DFT results

## monoclinic HfO2 [P21/c], Se on O's site, on the O site with 3 Hf neighbours at a mean 2.08 Å, net spin 0 μB at charge +4 and 1 μB at charge +3, in a metastable form at charge +4
DFT-r2SCAN results
remark: it has rearranged away from the named sites; one charge is never the lowest (negative U); this method missed its lab check
(4+/3+) charge transition level above the VBM: 0.91 eV
(4+/3+) charge transition level below the CBM: 3.67 eV

## Pca2₁ Hf₀.₅Zr₀.₅O₂ with 12.5% Al on cation sites, compensated by vacancies on 3.12% of O sites, (001) film at 0% biaxial strain, one quasi-random Hf14Zr14Al4O62 cell
DFT-PBEsol results
remark: not checked against measurements; the polar phase is strongly distorted; a more distorted form of the stress-free polar phase is lower
lattice constant a: 5.218 angstrom
lattice parameter b: 4.995 angstrom
c: 5.026 angstrom

## antipolar orthorhombic (Pbca) ZrO2 with Gd on 12.5% of the cation sites, Ti on 6.25% of the cation sites and compensating vacancies on 3.12% of the O sites, stress-free, one quasi-random Zr26Gd4Ti2O62 cell
DFT-PBEsol results
remark: not checked against measurements
shortest lattice parameter of the pseudocubic cell: 5.067 angstrom
intermediate edge length of the pseudocubic cell: 5.124 angstrom
longest pseudocubic lattice parameter: 5.258 angstrom

## 4H-SiC [P63mc], Si on C's site next to interstitial C, 4H polytype, charge 0, on the C site with 4 Si at 1.89 Å
DFT-r2SCAN results
remark: such values missed their lab check; the frozen core may make Si's shifts 10 to 20% too large
Si 2p E_B(defective) − E_B(pristine) in the initial-state picture for an atom 0.9 Å from the defect centre: -1.78 eV
Si 2p E_B(defective) − E_B(pristine) in the initial-state picture for an atom 1.9 Å from the defect centre: -0.08 eV
Si 2p E_B(defective) − E_B(pristine) in the initial-state picture for an atom 2.2 Å from the defect centre: -0.18 eV
Si 2p E_B(defective) − E_B(pristine) in the initial-state picture for an atom 2.3 Å from the defect centre: -0.74 eV
Si 2p E_B(defective) − E_B(pristine) in the initial-state picture for an atom 2.5 Å from the defect centre: -0.75 eV
Si 2p E_B(defective) − E_B(pristine) in the initial-state picture for an atom 3.1 Å from the defect centre: -0.09 eV

## α-cristobalite SiO₂ (101) with silanol number α_OH = 4.9 nm⁻² (single silanols), N atom (in C3H10HfNO2; bonded to 2 C and Hf) of the adsorbed product of the step O-Hf(NEtMe)2(OH)* + H2O → O-Hf(NEtMe)(OH)2* + HNEtMe (earlier: Hf(NEtMe)4 binds at O-H and loses NEtMe as HNEtMe, then H2O replaces the grafted group's NEtMe with OH, releasing HNEtMe), coverage 0.61 per nm²
PBEsol ΔSCF on r²SCAN+rVV10 geometries results
remark: its lab check passed, but had no case like this; the product may have lower forms
N 1s XPS binding energy referred to the vacuum level of the surface before adsorption and calibrated to a single measured peak: 403.60 eV

## amorphous In-Ga-Zn oxide (In:Ga:Zn = 1:1:4), Zn atom (neighbours O at 1.96, 2.01 and 2.06 Å; H at 1.65 Å; nearest metal Zn at 2.91 Å; 1.65 Å from the defect) at interstitial H (charge -1; as H on metal; nearest metals Zn at 1.6 Å, Zn at 1.9 Å, Zn at 2.6 Å, Zn at 2.8 Å and Zn at 2.9 Å)
HSE06 ΔSCF on r²SCAN geometries results
remark: not checked against measurements; a learned potential made the glass; usually not the lowest form at this charge; includes a lasting rearrangement of the glass; without the cell's charged background, about 0.2 eV higher per unit of positive charge
Zn 2p core-level binding energy shift relative to the Zn average in the defect-free film: 0.26 eV

## a free-standing (001) film of 6 cation layers cut from polar orthorhombic (Pca21) Hf0.5Zr0.5O2, polar axis c, Hf and Zr in alternate planes, with 2 H2O taken up on each face and 1 × (H⁺ taken off on the positive face and H⁺ added on the negative face) per 26 Å² cell
r²SCAN on r²SCAN+rVV10 geometries results
remark: not checked against measurements; rough, as the bare film leaves this phase
total adsorption energy E_ads of H₂O per cell, referenced to the clean film (negative = exothermic): -6.029 eV

## Pca2₁ Hf₀.₅Zr₀.₅O₂ with 6.25% Al on cation sites, compensated by vacancies on 1.56% of O sites, (001) film at +2% biaxial strain, one quasi-random Hf15Zr15Al2O63 cell, uniform polarization reversal with oxygen crossing the cation planes, through Pbcm
HSE06 on r²SCAN+rVV10 geometries results
calculated electronic band gap (at the transition state): 4.8 eV

## surface step cyclo[CH₂CH₂CH₂CHCH]* → cyclo[CH₂CH₂CHCHCH]* + H* on the Si-terminated C54-TiSi₂(111) surface
r²SCAN+rVV10//rev-vdW-DF2 results
remark: not checked against measurements
ΔE_r (each adsorbed species calculated separately): 0.44 eV

## substitutional O at a site 1.8 Å below the Rh(100) surface, O relaxes off the site
r²SCAN+rVV10 on rescaled rev-vdW-DF2 geometries results
remark: the same calculation in rev-vdW-DF2 missed its lab check on pure metals; metastable, as the impurity lies over 1 eV lower away from the site
substitution energy of O for Rh (O referenced to gas-phase H₂O minus H₂, Rh to solid Rh): 3.73 eV
energy of the impurity at this site relative to the same kind of site 3.7 Å deep (negative means more stable here): -0.05 eV

## dissociative electron attachment to gas-phase BrCN yielding CBr⁻ + N, parent molecule: cyanogen bromide
r²SCAN-D4//ωB97X-D3(BJ) results
remark: not checked against measurements
thermochemical onset at 0 K: 6.20 eV

## bare Mo(110), MoCl5 adsorbed on a full inhibitor layer of benzenethiol (bound by PhSH → C6H5* + S* + ½ H2; 2.0 per nm²), 1.54 nm² cell
r²SCAN+rVV10 results
closest Cl···Mo contact, Cl of the molecule to Mo of the surface: 2.48 angstrom
height of the precursor's Mo relative to the undisturbed layer's topmost non-H atom: 1.7 angstrom
net molecular charge in the adsorbed state (Bader partitioning): -1.31 e

## InGaZnO₄ (amorphous), Ga atom (with a share of the trapped electrons; neighbours O at 1.86, 1.90 and 1.94 Å; nearest metal Ga at 2.46 Å; 5.19 Å from the defect) at an O vacancy holding one H (charge -1; as H on metal; the missing O was bonded to 2 In and 2 Zn; nearest metals In at 2.0 Å, Zn at 2.0 Å, In at 2.5 Å, Zn at 2.8 Å and Ga at 3.6 Å)
LAK ΔSCF on r²SCAN geometries results
remark: not checked against measurements; a learned potential made the glass; it may ionize in a larger cell; metals trap two of the electrons, and in HSE06 such forms are almost never as stable as charge +1; without the cell's charged background, about 0.2 eV higher per unit of positive charge
Ga 2p core-level binding energy shift relative to the Ga average in the defect-free film: -0.85 eV

## Ti₃AlC(001)/a-HfO₂/Ti₃AlC(001) MIM structure, Hf atom (bonded to 6 O at 1.95 to 2.26 Å; 3.1 Å into the amorphous HfO2 from the electrode's outer plane) in a stack
PBEsol ΔSCF on r²SCAN geometries results
remark: atoms' shifts narrowly missed their lab check; one small model of the interface; the stack's own moments are left out; a final state screened by an electron from the metal, up to 1 eV under the poorly screened one; the oxide's binding energies are probably too high
Hf 4f BE shift vs. HfF₄(g) (solid from E_F, gas from E_vac): -8.20 eV

## a-InGaZnO (In:Ga:Zn = 2:1:1), O atom (bonded to 2 In and 2 Zn; to 2 In and 1 Zn without the defect; 2.66 Å from the defect) at an O vacancy holding one H (charge -1; as H on metal; the missing O was bonded to 3 In and 1 Zn; nearest metals Ga at 1.6 Å, In at 1.7 Å, In at 2.4 Å, Zn at 3.0 Å and In at 3.6 Å)
LAK on r²SCAN geometries results
remark: such values missed their lab check; a learned potential made the glass; metals trap two of the electrons, and in HSE06 such forms are almost never as stable as charge +1
NQCC C_Q for ¹⁷O: -2.86 MHz

## layer of atomic O on the Si-terminated Mo3Si(110) surface, 4.4 O atoms/nm²
RPBE on rescaled rev-vdW-DF2 geometries results
remark: the same calculation in rev-vdW-DF2 missed its lab check on pure metals
mean adsorption energy per O atom (O taken from gaseous H2O minus H2, negative if exothermic): -0.43 eV

## H₂O* dissociation to OH* and H* on the Ru(0001) surface with 1.9 preadsorbed EtCp ligands per nm², 1.59 nm² cell
r²SCAN+rVV10//rev-vdW-DF2 results
remark: not checked against measurements
ΔE_r (each adsorbed species calculated separately): -0.63 eV

## amorphous In-Ga-Zn oxide (In:Ga:Zn = 1:1:2), In atom (neighbours O at 2.07, 2.07 and 2.12 Å; nearest metal Zn at 2.99 Å; 3.38 Å from the defect) with the most spin in its sphere at an O vacancy holding one H (charge 0; as H on metal; the missing O was bonded to 3 In and 1 Zn; nearest metals Zn at 1.9 Å, In at 2.2 Å, In at 2.8 Å, In at 3.4 Å and Zn at 3.8 Å)
DFT-r2SCAN results
remark: a learned potential made the glass; this form is never the stable one in HSE06
spin-up minus spin-down s-electron count in the atomic PAW sphere: 0.120 electrons
atomic p spin population (PAW sphere): 0.088 electrons
d-projected spin population within the atomic PAW sphere: 0.004 electrons

## isolated neutral C–Mg diatomic system, lowest electronic state found, relative to the separate atoms
scalar-relativistic PBE0 results
remark: not checked against measurements
pair interaction energy at an interatomic distance of 0.3 Å: 806.9 eV
pair interaction energy at an interatomic distance of 0.35 Å: 569.7 eV
pair interaction energy at an interatomic distance of 0.4 Å: 408.2 eV
pair interaction energy at an interatomic distance of 0.45 Å: 296.8 eV
pair interaction energy at an interatomic distance of 0.5 Å: 219.1 eV
pair interaction energy at an interatomic distance of 0.6 Å: 125.2 eV

## interstitial O atom beneath the IrSi(011) surface with Si termination, axes b < a < c, the most weakly bound atom of an adsorbed layer of 5.1 O atoms/nm² (4 per cell), with the others left on the surface, most stable site 2.15 to 4.3 Å deep
RPBE on rescaled rev-vdW-DF2 geometries results
remark: the same calculation in rev-vdW-DF2 missed its lab check on pure metals; the layer reconstructs the surface, and other reconstructions may be lower; a whole plane shifted sideways, so it may depend on the slab's size; metastable, as a structure with another adatom moved lies lower; reference state: metastable, as a structure with a displaced host atom lies lower
relative energy (on-surface oxygen taken as zero): 2.00 eV

## pseudomorphic Au on TiN(111), with a full layer of O in the places of the next N
r²SCAN+rVV10 results
remark: this method missed its lab check on wetting; an idealized termination
ΔE per atom for adding monolayer 1 from unstrained bulk metal (< 0 for wetting): 0.82 eV
layer 2 addition energy per atom, relative to the equilibrium bulk metal: 0.17 eV
layer 3 addition energy per atom, relative to the equilibrium bulk metal: 0.01 eV
first-monolayer wetting energy per unit area relative to the bulk metal (negative = wetting): 1.70 J m-2
adsorption energy per atom of the first monolayer, free-atom reference (positive = exothermic): 3.00 eV

## process MnI(CO)(g) + e⁻ → Mn(CO)(g) + I⁺(g) + 2e⁻
ωB97M-V//ωB97X-D3(BJ) results
remark: not checked against measurements; includes a large, rough spin-orbit shift; a ligand is only loosely held, with no true bond
thermochemical onset at 0 K: 12.93 eV

## a-Al₂O₃ slab with 7.2 surface OH per nm², reaction [C5H7O2]* + MoO2Cl2 → Cl* + [C5H7O2]MoO2Cl* at a full inhibitor layer of acetylacetone (enol) (bound by Hacac + OH* → C5H7O2* + H2O; 3.6 per nm²), 1.11 nm² cell, gas at 10 Pa
transition-state theory on optB88-vdW//r²SCAN+rVV10 results
remark: not checked against measurements; from a constrained structure, not a true saddle; one patch of a glass that a learned potential made; the slab has a lower form; with estimated vibrations
base-10 logarithm of the unimolecular rate constant from the adsorbed state in s⁻¹ at 400 °C: 3.3

## amorphous GaF3, reaction Ga* + F* + Sn(acac)2(g) → Ga(acac)* + SnF(acac)(g) at a top Ga atom (originally bonded to 5 F), 1.39 nm² cell
RPBE//r²SCAN+rVV10 results
remark: not checked against measurements; one site of one small amorphous model
energy change on ligand uptake: -0.86 eV

## the reaction Ti(CH3CH(CH2)CH3)(CH3)Cl2* + H* → Ti(CH3)Cl2* + CH3CH(CH3)CH3* on Al-terminated Al3Ti(110)
rev-vdW-DF2 results
transition-state Ti–C bond length for the bond being broken: 2.33 angstrom
C-H bond length in the transition state (forming bond): 1.63 angstrom
abs(ν_imag) at the TS, rigid slab: 559 cm-1
q_ads(TS), net Bader charge: -1.72 e
ΔZPE‡ (forward): -0.01 eV

## amorphous Ga-Zn oxide (Ga:Zn = 1:5), Zn atom (bonded to 4 O at 1.92 to 2.00 Å), defect-free, quenched sample 2
HSE06 on r²SCAN geometries results
remark: such values missed their lab check; a learned potential made the glass
C_Q (e²qQ/h) of ⁶⁷Zn: 7.8 MHz

## SiH2(NMe2)2 adsorbed on bare NiSi(010), in the setting Pnma, whose b is the shortest axis, coverage 0.89 per nm², intact
r²SCAN+rVV10 results
remark: the thin slab distorts; the surface is metastable, as it has a lower form
adsorbate net charge from Bader analysis: -0.20 e
ΔΦ_ads: -1.39 eV

## clean Si(100)-p(2×2) (buckled dimers) + 6.8 HF/nm², recoil ejection of SiF3 from the surface, kick along the outward normal to the group SiF3 as a whole, which has 1 Si-Si bond to the surface and whose Si lies 1.17 Å below the highest atom, 1.18 nm² cell at 0 K, one trajectory after a recoil of 4.895 eV
r²SCAN molecular dynamics results
SiF₃ displacement along the outward normal at t = 16.3 fs: 0.53 angstrom
SiF₃ displacement along the outward normal at t = 34.3 fs: 1.04 angstrom
SiF₃ displacement along the outward normal at t = 53.8 fs: 1.50 angstrom
SiF₃ displacement along the outward normal at t = 82.3 fs: 2.01 angstrom
SiF₃ displacement along the outward normal at t = 122.8 fs: 2.51 angstrom

## GaN, Ge_Ga–Hᵢ pair, in its lowest form at each charge
DFT-HSE06 results
remark: the pair may not be bound; not checked against measurements
lowest eigenvalue of the elastic dipole tensor in charge state +2, with the Fermi level at the VBM (positive for lattice expansion): 7.4 eV
middle eigenvalue of the elastic dipole tensor, charge state +2, E_F at the valence band maximum (positive for lattice expansion): 8.8 eV
highest elastic dipole principal value for the defect with charge +2, Fermi level at the top of the valence band (expansion positive): 9.5 eV

## β-Si₃N₄, point defect Cr_Si, net spin 3 μB at charge -1 and 4 μB at charge -2
DD-r²SCAN + one-dimensional multiphonon theory with HSE06 coupling results
remark: such values missed their lab check badly, and real capture can be far faster
electron-capture cross section of the -1 charge state at room temperature, direct multiphonon process: 1.2e-23 cm²

## gaseous Fe(chd)(CO)2⁺, doublet, cation of: dicarbonyl(1,3-cyclohexadiene)iron
PBE0-D3(BJ)//ωB97X-D3(BJ) results
E_el(quartet) − E_el(doublet): 0.31 eV

## the aqueous reaction H2O + In(OH)2(PH2)(H2O) → PH3 + In(OH)3(H2O), undissociated molecules at 1 mol/L in pure water, no explicit solvent
DLPNO-CCSD(T)/CBS//B3LYP-D4 plus ωB97M-V/SMD solvation results
remark: checked against only a few measurements
Gibbs free energy of reaction at 25 °C: 21.9 kJ/mol